At the transition-state theory on rev-vdW-DF2//r2SCAN+rVV10 level, MoCl5 adsorbed on a full inhibitor layer of acetic acid (bound by AcOH → C2H3O* + O* + ½ H2; 3.9 per nm²) on clean Mo(110) (1.54 nm² supercell, gas pressure 10 Pa) (remark: not checked against measurements; with estimated vibrations) shows a log10 θ$_{mol}$,eq (fractional, non-reactive) at 400 °C of -1.7.
At the transition-state theory on r2SCAN+rVV10 level, HfCl4 adsorbed on a full inhibitor layer of dichlorodimethylsilane (bound by SiMe2Cl2 + H* → SiC2H6Cl* + HCl; 2.6 per nm²) on amorphous Si3N4 with 4.3 NH2 and 4.3 NH per nm² (1.16 nm² cell) (remark: not checked against measurements; one patch of a glass that a learned potential made; the slab has a lower form; with estimated vibrations) shows an Arrhenius activation energy E$_a$,des for desorption of the intact molecule, T = 250 °C of 0.70 eV, a log10 of the pre-exponential for desorption of the adsorbed molecule without reaction, in s⁻¹, at 250 °C of 19.5, a log10 of the rate coefficient for molecular desorption in s⁻¹ at 150 °C of 11.2 and a log10 of the rate coefficient for molecular desorption in s⁻¹ at 250 °C of 12.8.
According to HSE06 ΔSCF on r2SCAN+rVV10 geometries, an N atom (in C6H18HfN3; bonded to 2 C and Hf; one of 3 alike) of the adsorbed product of the step O-H* + Hf(NMe2)4 → O-Hf(NMe2)3* + HNMe2 on Si0.5Ge0.5(100), with OH on each dimer's Si and H on its Ge, on alternate sides of the row (coverage 0.82 per nm²) (remark: its lab check passed, but had no case like this; one random arrangement of the alloy; the product may have lower forms) has a N 1s BE (vs. E$_{vac}$ of the adsorbate-free surface, one-point calibration to experiment) of 402.46 eV.
According to DFT-r2SCAN, an O atom (bonded to 1 In, 2 Ga and 1 Zn; 3.01 Å from the defect) at an O vacancy holding two H (charge 0; as two H on metals; the missing O was bonded to 1 In and 2 Ga; nearest metals Ga at 2.0 Å, Ga at 2.0 Å, In at 2.4 Å, Zn at 2.9 Å and Zn at 3.0 Å) in amorphous InGaZnO$_4$ (remark: not checked against measurements; a learned potential made the glass; with the core hole its sign may differ) has an initial-state oxygen 1s core-electron binding energy minus its mean value in the film without defects of 0.21 eV and an initial-state oxygen 1s core-electron binding energy minus that of the same atom without the defect of 0.07 eV.
At the r2SCAN+rVV10 level, the etch step *Rh + *Br → RhBr(g) (the Rh is an adatom, and takes Br from the terrace) on Br-covered Rh(111) (1.0 Br atoms per nm² on the terrace) (simulation cell with a 0.99 nm² cross-section parallel to the surface) (remark: r2SCAN+rVV10's magnetism here may be an artefact) shows a ΔZPE from the path's initial state to the transition state of -0.01 eV.
At the transition-state theory on r2SCAN+rVV10 level, the reaction [C4H9S]* + MoF6 → F* + [C4H9S]MoF5* at a full inhibitor layer of butanethiol (bound by BuSH → C4H9S* + ½ H2; 5.6 per nm²) on clean TiN(100) surface (1.78 nm² supercell, gas pressure 10 Pa) (remark: not checked against measurements; from a constrained structure, not a true saddle; in the adsorbed product the ligand only bridges to the surface; its electronic state is in doubt; other bonds change too; the adsorbed precursor is ionized, so this holds only at about one per cell; the reference layer relaxed to a lower form; the top may be a constrained point on the way into the layer; with estimated vibrations) shows a lg(r$_{net}$ / s⁻¹) per site, competing pathways excluded, T = 250 °C of -7.4, a lg(r$_{net}$ / s⁻¹) per site, competing pathways excluded, T = 400 °C of -5.6 and a lg(r$_{net}$ / s⁻¹) per site, competing pathways excluded, T = 550 °C of -4.5.
According to r2SCAN+rVV10, a short-circuited SrRuO$_3$(001)/wurtzite AlN(0001)/SrRuO$_3$(001) capacitor with SrO-terminated electrodes (8 cation planes thick, cubic perovskite SrRuO3 strained to fit the film, abrupt single-domain model, planes counted from the interface that the polarization points away from) (remark: not checked against measurements; an electrode reconstructed) has an out-of-plane polar cation–anion displacement in cation layer 1 of 0.50 Å, an out-of-plane polar cation–anion displacement in cation layer 2 of 0.48 Å, an out-of-plane polar cation–anion displacement in cation layer 3 of 0.49 Å, an out-of-plane polar cation–anion displacement in cation layer 4 of 0.49 Å, an out-of-plane polar cation–anion displacement in cation layer 5 of 0.49 Å and an out-of-plane polar cation–anion displacement in cation layer 6 of 0.49 Å.
According to r2SCAN with HSE06 band edges, Cr on Si's site in α-quartz SiO2 (space group P3221) (remark: less sure for a partly filled d or f shell; a charge may not be stable; an unsure finite-size correction; the host's gap may be too narrow; this method missed its lab check) has a (-/2-) charge transition level above the VBM of 7.53 eV and a (-/2-) charge transition level below the CBM of 0.26 eV.
At the LC-ωPBE-D3(BJ)/SMD//B3LYP-D4 with no outer waters level, the aqueous equilibrium [AsO2(OH)2]⁻ + C2H2O4 ⇌ [As(C2O4)(OH)4]⁻ (ligand, in any protonation state: oxalate) (remark: not checked against measurements, and ωB97M-V/SMD's mean absolute error on binding constants is 8.1 log units) shows a logarithmic equilibrium constant log K at 25 °C of 5.1.
At the r2SCAN+rVV10 level, a free-standing (001) film of 6 cation layers cut from polar orthorhombic (Pca21) Hf0.5Zr0.5O2 (polar axis c, Hf and Zr in alternate planes, with 1 × (3 O replaced by 2 N) on each face per 26 Å² cell, faces named by its polarization as cut) (remark: not checked against measurements; the film left that phase as it relaxed, and what it became depends on the search) shows a cation Bader charge averaged over cation layer 1 (layer 1 at the positive polar face) of 2.45 e, a cation Bader charge averaged over cation layer 2 (layer 1 at the positive polar face) of 2.57 e, a cation Bader charge averaged over cation layer 3 (layer 1 at the positive polar face) of 2.66 e, a cation Bader charge averaged over cation layer 4 (layer 1 at the positive polar face) of 2.66 e, a cation Bader charge averaged over cation layer 5 (layer 1 at the positive polar face) of 2.57 e and a cation Bader charge averaged over cation layer 6 (layer 1 at the positive polar face) of 2.45 e.
At the harmonic transition-state theory on optB88-vdW//rev-vdW-DF2 level, the elementary step cyclo[C(CH(CH$_3$)$_2$)CHCHC(CH$_3$)(O)CHCH]* + O* -> cyclo[C(CH(CH$_3$)$_2$)CHCC(CH$_3$)(O)CHCH]* + OH* on the Ru(10$\bar{1}$5) surface (remark: the same calculation in rev-vdW-DF2 missed its lab check on barriers; a much lower path may exist) shows a log10 of the site-normalized forward rate constant in s⁻¹ at unit coverages, 200 °C of -5.6, a log10 of the site-normalized forward rate constant in s⁻¹ at unit coverages, 300 °C of -2.4, a log10 of the site-normalized forward rate constant in s⁻¹ at unit coverages, 400 °C of -0.2 and a log10 of the reverse rate coefficient in s⁻¹ per surface site at 300 °C, for unit coverages of the reacting species of 0.6.
At the scalar-relativistic MP2 level, an isolated pair of neutral He and Ni atoms (lowest electronic state found, relative to the separate atoms) (remark: not checked against measurements; less sure, as one determinant describes the pair poorly) shows an E$_{int}$ at R = 1.2 Å of 2.841 eV, an E$_{int}$ at R = 1.3 Å of 1.804 eV, an E$_{int}$ at R = 1.8 Å of 0.332 eV, an E$_{int}$ at R = 2 Å of 0.223 eV and an E$_{int}$ at R = 2.2 Å of 0.141 eV.
According to PBE0-D3(BJ)//ωB97X-D3(BJ), the gas-phase dissociative ionization e⁻ + GeMe2(SiH3) → GeMe2 + SiH3⁺ + 2 e⁻ (remark: not checked against measurements; a structure keeps a stray imaginary mode) has a thermochemical onset at 0 K of 10.23 eV.
At the ωB97M(2)//PBE0-D3(BJ) level, the gas-phase reaction Ga(NiPr2)3 → Ga(NHiPr)(NiPr2)2 + propene (remark: not checked against measurements) shows a single-step barrier height in enthalpy at 298 K of 270.1 kJ mol⁻¹.
According to RPBE//rev-vdW-DF2, CH$_3$CH$_2$CH$_2$ on Hf/N-terminated HfN(100) (remark: the same calculation in rev-vdW-DF2 missed its lab check; the program warned about an electronic state) has a reaction energy of formation from gaseous CH$_4$ and gaseous H$_2$ of 2.07 eV.
At the CCSD(T)//ωB97X-D3(BJ) level, the exchange reaction HfI$_4$(g) + AlH(CH$_3$)$_2$(g) → HfHI$_3$(g) + Al(CH$_3$)$_2$I(g) (remark: not checked against measurements) shows a ΔH$_{rxn}$ at 298 K of 33.7 kJ mol⁻¹.
According to PBE0-D3(BJ)//ωB97X-D3(BJ), the gas-phase ion-pair formation e⁻ + SiH2(nPr) → SiH(nPr)⁺ + H⁻ + e⁻ (remark: not checked against measurements) has a thermochemical onset at 0 K of 9.99 eV.
At the r2SCAN-D4//PBE0-D3(BJ) level, the gas-phase reaction SiH3(NSi2H6) → SiH2(NSi2H6) + H (NSi2H6: disilylamido) shows a BDE_298 of 363.1 kJ mol⁻¹.
According to RPBE ΔSCF on r2SCAN+rVV10 geometries, an Al atom (bonded to 3 C, and to Si and Co of the surface) of intact adsorbed AlEt3 on clean CoSi$_2$(111) surface with Si–Co–Si trilayer termination (surface concentration Γ = 0.91 nm⁻²) (remark: its lab check passed, but had no case like this; its calibration, in a metal, may not carry over; at best metastable, as a reacted form is lower) has an Al 2p3/2 core-electron binding energy (CEBE) from E$_F$ on a scale anchored to one measured line of 72.55 eV.
According to HSE06-D3(BJ)//r2SCAN+rVV10, the reaction Si2H6(g) → SiH3* + SiH3* (dissociative adsorption) at two neighbouring top atoms (bare Si and bare Si) on otherwise H-covered Si(111) (1.15 nm² cell) (remark: r2SCAN+rVV10 missed its lab check on barriers) has an activation barrier from the adsorbed state of 0.62 eV, an E$_{TS}$ relative to separated reactants of 0.09 eV, a barrier for the reverse reaction of 3.13 eV and an overall kinetic barrier (largest cumulative energy climb between any state and a later one) of 0.62 eV.
At the LAK on r2SCAN geometries level, Sb-substituted Ge (Fd-3m, dopant site fraction 3.12%, dopant density 1.4×10²¹ cm⁻³) (periodic arrangement of neutral dopant atoms, undoped bulk r2SCAN cell dimensions, without spin-orbit coupling, E$_{CBM}$ evaluated at L) (remark: not checked against measurements) shows a position of the Γ conduction-band minimum relative to E$_c$ before doping of 0.032 eV, a change with doping in the energy of the zone-centre valley relative to the conduction band edge of 0.026 eV, a position of the conduction band's Δ minimum (k = 0.81 ΓX) with respect to E$_c$ before doping of 0.301 eV and an energy shift upon doping of the conduction valley at 0.81 of the Γ–X distance, measured from the band edge of -0.027 eV.
According to DFT-r2SCAN, an O atom (neighbours Ga at 1.98 Å (which has 6 O), In at 2.10 Å (6 O), In at 2.14 Å (6 O)) in indium gallium oxide (amorphous, 2 In per 1 Ga) (pristine structure from quench run 2) (remark: not checked against measurements; a learned potential made the glass) has an initial-state oxygen 1s core-electron binding energy minus its mean value in the film without defects of -0.51 eV.
At the rev-vdW-DF2 level, CH$_3$CH$_2$CH$_2$ adsorbed on Si-terminated MnP-type RhSi(011) (axes b < a < c) shows a net QTAIM charge on the adsorbate of -0.61 e, an adsorbate-induced work function change, one adsorbate per 1.58 nm² of -0.18 eV and a wavenumber of the stiffest harmonic adsorbate mode of 3007 cm-1.
At the PBEsol + dilute-defect thermodynamics level, Al substituting for Ni and paired with an Ni self-interstitial in Al$_3$Ni (space group Pnma) (lowest-energy configuration found) (remark: not checked against measurements) shows an E$_f$^eff (300 °C, stoichiometric) of 2.00 eV, an apparent activation energy of defect formation at 300 °C for a 0.2 at.% Al excess of 1.65 eV and an apparent activation energy of defect formation at 300 °C for a 0.2 at.% Ni excess of 2.27 eV.
According to transition-state theory on rev-vdW-DF2//r2SCAN+rVV10, the reaction HfCl4 → HfCl3* + Cl* at a full inhibitor layer of diethyl disulfide (bound by Et2S2 → 2 C2H5S*; 2.7 per nm²) on clean W(110) (1.48 nm² supercell, gas pressure 10 Pa) (remark: not checked against measurements; from a constrained structure, not a true saddle; the inhibitors move aside, over an unknown barrier; the product can fall back, so it assumes a further step that takes 1 s; the top may be a constrained point on the way into the layer; with estimated vibrations) has a lg(r$_{net}$ / s⁻¹) per site, competing pathways excluded, T = 150 °C of -10.3, a lg(r$_{net}$ / s⁻¹) per site, competing pathways excluded, T = 250 °C of -11.0 and a lg(r$_{net}$ / s⁻¹) per site, competing pathways excluded, T = 350 °C of -11.5.
According to RPBE on rescaled rev-vdW-DF2 geometries, Ge substituting for one Si atom at a depth of 4.6 Å in Si/Ti-terminated C54-TiSi$_2$(131) (indices refer to a cell with a < b < c) (remark: the same calculation in rev-vdW-DF2 missed its lab check on pure metals) has a Ge-for-Si substitution energy vs. solid germanium and silicon of 0.33 eV.
At the rev-vdW-DF2 level, MoO$_2$(NH$_3$)Br* on the Mo/N-terminated β-Mo$_2$N(001) surface shows a maximum Mo-O bond length within the adsorbate of 1.86 Å.
At the HSE06 on r2SCAN geometries level, an O atom (bonded to 4 Zn; to 5 Zn without the defect; 2.97 Å from the defect) at an O vacancy (charge 0; the missing O was bonded to 4 Zn; nearest metals Zn at 1.5 Å, Zn at 1.7 Å, Zn at 2.0 Å, Zn at 2.1 Å and Zn at 2.8 Å) in gallium zinc oxide (amorphous, 1 Ga per 5 Zn) (remark: such values missed their lab check; a learned potential made the glass) shows a ¹⁷O QCC (C_Q) of -2.49 MHz.
According to rev-vdW-DF2, the reaction MoF5* + SiCl3* → MoF4* + SiCl3F* on Si-terminated hexagonal MoSi2(10-11) (remark: further bonds break past the saddle) has a molybdenum-fluorine distance in the activated complex (bond being broken) of 2.06 Å, a F-Si separation at the saddle point for the nascent bond of 2.43 Å, a ν$_{imag}$ of the transition state (magnitude, slab frozen) of 192 cm-1, a net QTAIM charge on the adsorbate in the transition state of -2.14 e and a ZPE(TS) − ZPE(reactant state) of -0.04 eV.
At the RPBE level, Pt incorporated on the Si sublattice in TiSi (titanium monosilicide) (space group Pnma) (remark: not checked against measurements) shows a ΔE$_f$ relative to the most stable Pt site (Ti-rich limit set by E$_f$ = 0 for a native defect) of 0.00 eV, a ΔE$_f$ relative to the most stable Pt site (Si-rich limit set by E$_f$ = 0 for a native defect) of 2.33 eV and a formation energy relative to the most stable Pt site, at the midpoint of the chemical potential range of 0.00 eV.
According to PBE0-D3(BJ)//ωB97X-D3(BJ), the gas-phase reaction HfCp2Cl2 + Si(OH)(NH2)3 → Hf(OSi(NH2)3)Cp2Cl + HCl (second reactant: a molecular model of a silanol on nitride; surface modeled: silicon nitride) (remark: not checked against measurements; the saddle lies below the separated products) has an enthalpy of activation at 298 K (singlet pathway, from separated reactants) of -7.2 kJ mol⁻¹.
At the ωB97M-V//ωB97X-D3(BJ) level, the F⁻ + ZnI dissociation channel of isolated ZnFI⁻ (remark: not checked against measurements) shows an energy change on dissociation at 0 K of 2.90 eV.